Computed values

We ran r2SCAN+D3(BJ)-ATM+SOC on a gold dopant on a zinc site in tetragonal Ag2 Sn1 Zn2 in P4/mbm, no. 127 (site fraction 1/12) (remark: doubtful: it includes the strain energy of another functional's geometry) and found that its substitutional energy is -0.61 eV.
We ran MACE-MPA-0 (machine-learned potential) on monoclinic Ba1 Co4 O6 Sr1 in C2/m, no. 12 (remark: doubtful: the cell and its end members may not have kept one structure) and found that its enthalpy of mixing ΔH_mix from the Cmmm end members SrCo2O3 and BaCo2O3 is 8.278 meV/atom.
When a two-dimensional crystal of monoclinic Hf3 Pt1 S4 Te4 in P2/m, no. 10 (2 layers thick) is calculated with HSE03, the calculated VBM–CBM gap is 0.00 eV.
We ran PBEsol on a (110) film of TaMn (about 13 Å thick) and found that its DOS within ~0.2 eV of E_F is 0.850 states/eV per atom.
When monoclinic Br4 Hg1 Pb1 Tl2 in C2/m, no. 12 is calculated with PBEsol, the bulk modulus B_0 is 19 GPa.
When an iridium dopant on an osmium site in monoclinic Cl6 H1 Os1 in C2/m, no. 12 (site fraction 1/4) is calculated with rVV10, the calculated gap between the highest occupied and lowest unoccupied levels is 0.000 eV.
When rhombohedral Cl1 Cs1 O3 in R3m, no. 160 is calculated with HSE06@PBE, the calculated VBM–CBM gap is 6.98 eV.
We ran SOGGA11 on monoclinic Pt2 Rh1 Sc1 in C2/m, no. 12 and found that its average volume per atom is 15.6 A^3/atom.
When a cadmium dopant on a titanium site in B2 TiRu (site fraction 1/16) is calculated with r2SCAN, the DOS within ~0.4 eV of E_F is 0.268 states/eV per atom.
When a cobalt dopant on a nickel site in cubic Ni1 Pt1 V6 in Pm-3, no. 200 (site fraction 1/4) is calculated with HISS, the DOS within ~0.4 eV of E_F is 0.698 states/eV per atom.
When a (010) slab of orthorhombic Nb5 Ru6 Ta1 in Immm, no. 71 (slab thickness = 10.3 Å) is calculated with r2SCAN+SOC (remark: doubtful: it includes the strain energy of another functional's geometry), the surface formation energy is 2.78 J m-2.
We ran r2SCAN on neutral antisite aluminum on the germanium sublattice in tetragonal Al1 Fe2 Ge1 in P4/mmm, no. 123 (32 atoms per supercell) (remark: doubtful: the cells may be in different spin or electronic states, so their differences needn't come from the stated change) and found that its DOS within ~0.4 eV of E_F is 0.506 states/eV per atom, its DOS spin polarization near E_F is -37.81 %, its net μ_spin per cell is 4.943 Bohr magnetons and its largest on-site spin moment is 1.163 Bohr magnetons.